## the reaction Ru(dmbd)(CO)3* → Ru(dmbd)(CO)2* + CO* on Ru(10-15), dmbd: 2,3-dimethylbutadiene
optB88-vdW//rev-vdW-DF2 results
remark: this method puts whole depositions too far uphill; a bond is so stretched that an adsorbate may be little more than its pieces
reaction energy with each species adsorbed separately: -1.87 eV

## melt-quenched amorphous InGaZnO4 (quench rate 270 K/ps), O atom (of a hydroxyl; neighbours Ga at 1.87 Å (which has 4 O), In at 2.14 Å (6 O); H at 1.022 Å; 1.02 Å from the defect) at interstitial H (charge +1; as a hydroxyl; nearest metals Ga at 2.3 Å, Zn at 2.5 Å, Zn at 2.7 Å, In at 2.8 Å and In at 3.5 Å), spectral broadening 1 eV, measured ZnO peak used as the energy calibration standard
r2SCAN with half a core hole results
remark: not checked against measurements; a learned potential made the glass; includes a lasting rearrangement of the glass
O K-edge XANES peak height (absolute cross section, peak 1 of 2): 0.73 Mb
oxygen K-edge photoabsorption cross section at peak 2 of 2: 1.27 Mb

## the aqueous equilibrium [Sb(OH)3] + HSO4⁻ + H⁺ ⇌ [Sb(SO4)(OH)(H2O)2], ligand, in any protonation state: sulfate
PBE0-D3(BJ)/SMD//B3LYP-D4 with no outer waters and a literature proton hydration energy results
remark: not checked against measurements, and ωB97M-V/SMD's mean absolute error on binding constants is 8.1 log units
log K at 25 °C: -2.0

## amorphous Si3N4 with surface densities of 4.3 NH2 and 4.3 NH per nm², (benzene)(1,3-cyclohexadiene)ruthenium adsorbed on a full inhibitor layer of acetylacetone (enol) (bound by Hacac + NH2* → C5H7O2* + NH3; 3.4 per nm²), 1.16 nm² supercell
r2SCAN+rVV10 results
remark: not checked against measurements; one patch of a glass that a learned potential made; the slab has a lower form
molecular adsorption energy (negative if bound): -0.62 eV